According to optB88-vdW, SrGe2S3 in P-3m1 has a calculated VBM–CBM gap of 1.11 eV.